First-principles data

We ran DFT-PBEsol on the (103) facet of La₃CTe (Pnma) and found that its work function is 2.83 eV.

When the (110) surface of CoNiB2 (Amm2) is calculated with DFT (r2SCAN), the work function is 5.31 eV.

We ran r2SCAN+rVV10 on the (001) facet of Cs₂Sr₂Nb₃O₁₀ (I4/mmm) and found that its work function is 1.93 eV.

We ran DFT (r2SCAN) on the (001) facet of MnFe₃Ga (P2₁/m) and found that its work function is 4.09 eV.

When the (011̄1) facet of Au₂AlO₂ (P3̄m1) is calculated with DFT (r2SCAN), the work function is 5.72 eV.

We ran DFT (r2SCAN) on the (013) facet of TiW₃ (Immm) and found that its work function is 3.99 eV.

When the (011̄2) facet of In₂Te (P3̄m1) is calculated with r2SCAN+rVV10, the work function is 3.80 eV.

When the (110) surface of Re3TcGa2Al2Si4 (P4mm) is calculated with DFT (r2SCAN), the work function is 4.39 eV.

We ran DFT (r2SCAN) on the (10-1) surface of MgWN2 (P21/m) and found that its work function is 3.48 eV.

We ran DFT (r2SCAN) on the (203) surface of NiGe2 (P4/mbm) (no spin) and found that its work function is 4.63 eV.

When the (101) facet of RhAl (Pnma) is calculated with DFT (r2SCAN), the work function is 4.54 eV.

We ran DFT (r2SCAN) on the (310) facet of ScVRu₂ (P4/mmm) and found that its work function is 3.75 eV.